| crystal | symmetry | case | theory | result |
|---|---|---|---|---|
| trigonal In3Pd2Ca3Ge | P31m | point defect In(Ca)^0, supercell size: 27 atoms | r²SCAN | D(E) averaged from about 0.4 eV below to about 0.4 eV above EF 0.363 states/eV per atom |
| LaNi2In | P63/mmc | - | PET-OMat-S (machine-learned potential) | volume 20 Å^3/atom |